With HSE06+SOC, we obtain for MgSe0.3125Te0.6875/CdS0.3125Se0.125Te0.5625 on GaSb(001) a conduction band step from MgSe0.3125Te0.6875 to CdS0.3125Se0.125Te0.5625 of -1.15 eV, a valence band step from CdS0.3125Se0.125Te0.5625 to MgSe0.3125Te0.6875 of -0.401 eV, a calculated bandgap of MgSe0.3125Te0.6875 of 2.72 eV and a calculated bandgap of CdS0.3125Se0.125Te0.5625 of 1.16 eV.
Calculations on a GaP1−xSbx (x = 0.4375)/AlAs1−xSbx (x = 0.0625) heterostructure grown on GaAs(001) with HSE06+SOC yield a conduction band step from GaP0.5625Sb0.4375 to AlAs0.9375Sb0.0625 of -0.310 eV, a valence band step from AlAs0.9375Sb0.0625 to GaP0.5625Sb0.4375 of 0.745 eV, a calculated bandgap of GaP0.5625Sb0.4375 of 1.34 eV and a calculated bandgap of AlAs0.9375Sb0.0625 of 1.78 eV.
With HSE06+SOC, we obtain for a Ge/Si1−xGex (x = 0.8125) heterostructure grown on Si0.5Ge0.5(110) a conduction band step from Ge to Si0.1875Ge0.8125 of 0.0294 eV, a valence band step from Si0.1875Ge0.8125 to Ge of 0.198 eV, a calculated bandgap of Ge of 0.548 eV and a calculated bandgap of Si0.1875Ge0.8125 of 0.776 eV.
Calculations on an In0.25Al0.3125Ga0.4375N/GaN heterostructure grown on GaN(0001) with HSE06+SOC yield a conduction band step from In0.25Al0.3125Ga0.4375N to GaN of 0.318 eV, a calculated bandgap of In0.25Al0.3125Ga0.4375N of 2.90 eV and a calculated bandgap of GaN of 3.22 eV.
Calculations on a CdS1−xSex (x = 0.8125)/InAs0.1875P0.75Sb0.0625 heterostructure grown on GaSb(110) with HSE06+SOC (remark: this method failed a lab check: barrier for electrons) yield a conduction band step from CdS0.1875Se0.8125 to InAs0.1875P0.75Sb0.0625 of -0.104 eV.
With HSE06+SOC, we obtain for an AlxGa1−xSb (x = 0.0625)/InxAl1−xSb (x = 0.5) heterostructure grown on In0.375Al0.625Sb(001) a conduction band step from Al0.0625Ga0.9375Sb to In0.5Al0.5Sb of 0.502 eV, a valence band step from In0.5Al0.5Sb to Al0.0625Ga0.9375Sb of 0.311 eV, a calculated bandgap of Al0.0625Ga0.9375Sb of 0.216 eV and a calculated bandgap of In0.5Al0.5Sb of 1.03 eV.
Calculations on an InxAl1−xAs (x = 0.1875)/GaAs1−xPx (x = 0.1875) heterostructure grown on GaAs(001) with HSE06+SOC yield a conduction band step from In0.1875Al0.8125As to GaAs0.8125P0.1875 of -0.0473 eV, a valence band step from GaAs0.8125P0.1875 to In0.1875Al0.8125As of -0.341 eV, a calculated bandgap of In0.1875Al0.8125As of 1.85 eV and a calculated bandgap of GaAs0.8125P0.1875 of 1.46 eV.
With a dielectric-dependent hybrid+SOC, we obtain for a β-Ga2O3/β-Al0.25In0.25Ga1.5O3 heterostructure grown on β-Al0.5Ga1.5O3(−201) a conduction band step from β-Ga2O3 to β-Al0.25In0.25Ga1.5O3 of 0.0699 eV, a calculated bandgap of β-Ga2O3 of 5.16 eV and a calculated bandgap of β-Al0.25In0.25Ga1.5O3 of 5.12 eV.